Computed values

Within SevenNet-0 (machine-learned potential), IrTi3 (Immm) is found to have a Debye temperature (elastic) of 262.3 K. In experiments on IrTi3 (A15, Pm-3n), the Debye temperature is 238 K.
GaAlHgNi3 (Pmmm) (biaxial ε∥ = -0.5%, (001) plane) was studied in r2SCAN meta-GGA, where its mean atomic volume equals 12.9 Å3/atom.
Within DFT (PBEsol), PtPd2Mg (P4/mmm) is found to have a mean atomic volume of 14.9 Å3/atom.
ordered Zr0.5Ti0.5Te2 (P2/m) (+2% axial strain along [001] at fixed cross-section) was studied in HSE06+D3(BJ), where its DOS within ~0.2 eV of EF equals 0.184 states/eV per atom.
ordered Ga0.375Al0.625P0.125As0.875 (Pm) (same cell size and shape as In3Al5PAs7) was studied in DFT (PBEsol), where its photon energy at which the absorption coefficient reaches 10 μm⁻¹ equals 1.927 eV, its reflectance (589 nm) equals 39.71 %, its real part of the complex refractive index at 589 nm equals 4.277, its optical extinction coefficient at a wavelength of 589 nm equals 0.728, its real part of the complex refractive index at 193 nm equals 0.983 and its optical extinction coefficient at a wavelength of 193 nm equals 2.452.
URb2Br6 (Fm-3m) (biaxial ε∥ = +4.5%, (001) plane) was studied in HSE06 hybrid DFT, where its net spin moment equals 0.22 μB per atom.
NiPtCu4 (Pm) was studied in HSE06 hybrid DFT, where its DOS within ~0.4 eV of EF equals 0.309 states/eV per atom.
WV3Ta2 (R-3m) (biaxial ε∥ = -1%, (11-20) plane) was studied in r2SCAN meta-GGA, where its mean atomic volume equals 15.3 Å3/atom.